Calculations on the reaction BH3 → BH2* + H* (dissociative adsorption) on bare Rh(111) (0.99 nm² cell) with RPBE//r2SCAN+rVV10 (remark: not checked against measurements; its electronic state is in doubt; other bonds change too; r2SCAN+rVV10's magnetism here may be an artefact) yield a ΔE_rxn from the separated reactants to the product of -2.14 eV. Calculations on an N atom (in C4H13N2OSn; bonded to 2 C and Sn, and to Zn of the surface) of the adsorbed product of the step O-Sn(NMe2)3* + H2O → O-Sn(NMe2)2(OH)* + HNMe2 (earlier: Sn(NMe2)4 binds at O-H and loses NMe2 as HNMe2) on hydroxylated wurtzite ZnO(0001) with a bridging OH density of 5.6 × 10¹⁴ cm⁻² (areal coverage of 0.92 per square nanometer) with r2SCAN+rVV10 (remark: the slab has an unscreened polarization field; the product may have lower forms) yield a shortest N–C bond of 1.47 Å, a longest N–C bond length of 1.48 Å, a bond distance R(N–Sn) of 2.26 Å, a N–Zn(surf) bond length of 2.04 Å and a Δz above the uppermost heavy atom of the adsorbate-free surface of 0.9 Å. Calculations on O migration by the interstitial mechanism in ZrC in Fm-3m (at rest O takes a site of C and pushes that atom out, at the highest saddle for diffusion in three dimensions, O next to 1 C) with r²SCAN yield a shortest oxygen-carbon distance of 1.35 Å, an O offset from the nearest ideal C position of 0.96 Å and a jump length λ of the oxygen atom of 1.28 Å. With transition-state theory on r2SCAN+rVV10, we obtain for the reaction O-V(C5H5)* + H2O → O-V(OH)* + CpH (co-reactant's ligand exchange; following O-H* + VCp2 → O-V(C5H5)* + CpH; the grafted V is bonded to one O and one OH of the surface) on α-cristobalite SiO2(101) with single silanols (one OH per surface Si) at 4.9 per nm² (in-plane supercell area 1.63 nm²) (remark: this method missed its lab check on barriers; a lower path may exist; the products lie above the transition state) a log10 of the rate in s⁻¹ per unoccupied site for gas-phase reactant at 1 Torr crossing the barrier at 200 °C of 0.0, a log10 of the rate in s⁻¹ per unoccupied site for gas-phase reactant at 1 Torr crossing the barrier at 300 °C of 0.3, a log10 of the rate in s⁻¹ per unoccupied site for gas-phase reactant at 1 Torr crossing the barrier at 400 °C of 0.4, a log₁₀ of the first-order rate constant for reaction from the adsorbed state, in s⁻¹, at 100 °C of -1.5, a log₁₀ of the first-order rate constant for reaction from the adsorbed state, in s⁻¹, at 200 °C of 1.3 and a log₁₀ of the first-order rate constant for reaction from the adsorbed state, in s⁻¹, at 300 °C of 3.2. Calculations on Ti migration along the hcp Ru (10-13)[1-210] symmetric tilt GB with PBEsol (remark: the same calculation in r2SCAN missed its lab check) yield an energy of Ti in the substitutional position above its ground-state configuration there of 0.00 eV and an energy difference between the substitutional Ti–vacancy pair on Ru sites and the most stable state of Ti there of 2.00 eV. With HSE06, we obtain for H_i near the Si3N4/GaN interface, both polar faces of GaN (2.3 Å into the GaN from interface 1, the Ga face, (0001), of GaN against Si3N4, bonded to 1 N at charge +1, bonded to 2 Ga at charge -1, Fermi level at the VBM of GaN, against H2 molecules) (remark: one site in one model; not checked against measurements) an E_f (q = +1) of -0.80 eV, an E_f (q = 0) of 2.96 eV and an E_f (q = -1) of 4.84 eV. Calculations on the Cu_{i} defect in diamond cubic Si in Fd-3m (1 × 10²⁰ cm⁻³ neutral defects, each with 1 unpaired spin, at 300 K within the RTA) with r2SCAN + T-matrix and Boltzmann transport (remark: this method missed its lab check; leaves out scattering by the defect's spin or reorientation; sensitive to a small gap between the defect's levels) yield a frequency at which the cumulative κL reaches 50% of its total of 3.1 THz and a phonon MFP Λ at κ_cum/κL = 50% of 130 nm. Calculations on V_In near the In0.5Ga0.5As/InP(001) interface, with the In0.5Ga0.5As pseudomorphic (0.8 Å from interface 1 on the InP side, at a site with 2 As and 2 P nearest neighbours) with HSE06 (remark: one site in one model; shallow levels aren't counted; the defect moves or rebonds away from this site) yield a lowest-energy charge state over the entire In0.5Ga0.5As bandgap of 1 e. Calculations on an unsupported 6-cation-layer HfO2 (100) slab cleaved from the antipolar Pbca phase (1 oxygen per 26 Å² of each face exchanged for 2 fluorine apiece, indices for lattice parameters 10.0, 5.2 and 5.0 Å) with r2SCAN on r2SCAN+rVV10 geometries (remark: not checked against measurements; the bare film is only metastable) yield a reaction energy ΔEr of the pristine film with HF, releasing H2O, per O replaced by 2 F (negative if favourable) of -2.717 eV. Calculations on an In atom (with a share of the trapped electrons; neighbours O at 2.09, 2.10, 2.10 and 2.32 Å; nearest metal In at 3.02 Å; 2.13 Å from the defect) at an O vacancy holding one H (charge -1; as H on metal; the missing O was bonded to 2 In and 1 Ga; nearest metals In at 1.6 Å, In at 2.1 Å, Ga at 2.4 Å, Zn at 3.6 Å and In at 3.9 Å) in amorphous oxide with a metal composition of In:Ga:Zn = 10:1:1 with r²SCAN (remark: such values missed their lab check, which had only other elements; a learned potential made the glass; it may ionize in a larger cell; metals trap two of the electrons, and in HSE06 such forms are almost never as stable as charge +1) yield a C_Q (e²qQ/h) of ¹¹⁵In of 123 MHz and an EFG tensor asymmetry of 0.74. Calculations on an O atom (bonded to 2 Ga and 1 Zn; 3.56 Å from the defect) at an O vacancy (charge +2; the missing O was bonded to 2 Ga and 2 Zn; nearest metals Ga at 2.1 Å, Zn at 2.2 Å, Ga at 2.4 Å, Ga at 3.5 Å and Zn at 3.5 Å) in amorphous Ga-Zn oxide (Ga:Zn = 2:1) with LAK on r2SCAN geometries (remark: such values missed their lab check; a learned potential made the glass; includes a lasting rearrangement of the glass) yield a ¹⁷O QCC (C_Q) of 5.77 MHz. Calculations on a Xe atom (no bond to the surface) of reacted XeF2 (split into Xe (with no bond to the surface) and 2 × F (on Ge)) on Ge(100)-(2×1), with one OH and one H on each dimer, and every OH on the same side of the row (coverage 0.78 per nm²) with r2SCAN ΔSCF on r2SCAN+rVV10 geometries (remark: not checked against measurements; other products may be lower) yield an EB(Xe 3d5/2) − EB(Xe 3d5/2 of Xe bonded to 2 F in gas-phase XeF2) of -4.52 eV, an initial-state part of BE(Xe 3d5/2) − BE(3d5/2 of Xe bonded to 2 F in XeF2 gas) of -3.34 eV and a screening contribution to the Xe 3d5/2 binding energy shift with respect to Xe bound to 2 F atoms in gaseous XeF2 of -1.18 eV. With HISS, we obtain for the (Si_{Ga}–F_{i}) defect complex in Ga1 In1 O4 Zn1 in P2/m (cation-ordered cell, M = 1 μB at charge +1, M = 0 μB at charge 0, metastable structure in charge state 0) (remark: the same atoms are lower as another defect; this method missed its lab check) a donor level (+1/0) above Ev of 1.25 eV and a donor level (+1/0) below Ec of 2.80 eV. Calculations on P on C's site next to Ti on Si's site in 4H-SiC in P63mc (4H polytype, charge 0, spin 1/2, on the quasi-cubic site of C and the quasi-cubic site of Si, about Cs symmetry, nucleus: Si with 3 C at 1.86 to 1.87 Å and 1 P at 2.15 Å, 3.76 Å from the atom with the most spin, mean of 2 alike) with DD-PBE0 on HSE06 geometries (remark: not fully relaxed) yield a spin density integrated over the atom's Voronoi cell of 0.013 electrons. With PBE0-D3(BJ)/SMD//B3LYP-D4, we obtain for the Si-O bond-breaking step in the wet etch of Si(CH3)2(OH)-OSiH3 (low-k organosilicate glass cluster model) by aqueous HF with H3PO4 (explicit solvation by 3 extra waters, 1 molar etchant in preassociated form, associative channel) (remark: this method missed its lab check) a ΔG(separated reactants → reactant complex) at 25 °C of 7.8 kJ/mol, a Gibbs free energy of the first transition state (Si-F bond formation and 2 H transfers) relative to the separated reactants at 25 °C of 71.5 kJ/mol, a free energy ΔG of the reaction intermediate referenced to infinitely separated reactants (adduct, 25 °C) of 55.0 kJ/mol, a Gibbs free energy ΔG at 25 °C of the second transition state, involving cleavage of the Si–O bond and 2 hydrogen transfers, referenced to infinitely separated reactants of 66.0 kJ/mol and a ΔG of the product complex vs. separated reactants (25 °C) of 2.6 kJ/mol. Calculations on Ge_Ga at the 180° (21-30) domain wall in wurtzite GaN (kinked IDB*, kink spacing 2½ cells, migrating by kink motion, charge state +1, one defect per 87 Å² of wall) with HSE06 on r2SCAN+rVV10 geometries (remark: not checked against measurements; uncorrected for its images' field, which can attract the wall) yield a migration barrier for the domain-wall step through the defect, easier direction of 1.358 eV, a harder-direction activation barrier for a domain-wall step across the defect of 1.359 eV, a ΔE_barrier for the DW to pass the defect, overall, easier direction of 1.359 eV and an overall activation energy for the domain wall to cross the defect, harder direction of 1.422 eV.